First-principles data

formula & symmetry & method & result \\
\hline
Mn6FeSnN2 & P4/mmm & r²SCAN & calculated density 6.86 g/cc; energy relative to the most stable decomposition products 23 meV atom⁻¹; cohesive energy 3.98 eV atom⁻¹; electronic density of states at the Fermi level N(E$_{F}$) 0.35 per eV per atom \\
scheelite holmium vanadate & - & r²SCAN & calculated density 6.68 g/cc; energy relative to the most stable decomposition products 22 meV atom⁻¹ \\
rhombohedral Sc$_{8}$ZrN$_{6}$ & No. 148 & r2SCAN+rVV10 & calculated density 4.19 g/cc; energy relative to the most stable decomposition products 31 meV atom⁻¹; cohesive energy 6.36 eV atom⁻¹; electronic density of states at the Fermi level N(E$_{F}$) 0.32 per eV per atom \\
antiperovskite Ca$_{3}$BiN & - & r²SCAN & calculated density 4.89 g/cc; energy relative to the most stable decomposition products -124 meV atom⁻¹; cohesive energy 3.88 eV atom⁻¹ \\